Calculated properties

uncovered Ru(0001) compared with a SiOCH surrogate, methylated amorphous SiO2 carrying 2.8 Si-bound CH3 and 1.4 OH per nm², initial uptake of (2,4-dimethylpentadienyl)(ethylcyclopentadienyl)ruthenium after the inhibitor 3-hexyne (100 Pa; a layer with a one-molecule gap in each cell wherever it stays), precursor at 10 Pa by transition-state theory on r²SCAN+rVV10 (no better than guessing on published processes) (remark: this method missed its lab check on sticking probabilities; first steps on ideal surfaces, not a film's selectivity; one patch of a glass that a learned potential made; the slab may have a lower form; this approach missed its lab check on selectivity; uptake on Ru(0001) is rough; uptake on SiOCH may be too low) -> log10 of the uptake rate on Ru(0001) over that on SiOCH (250 °C) 1.7, log10 of the uptake rate on Ru(0001) over that on SiOCH (350 °C) 0.9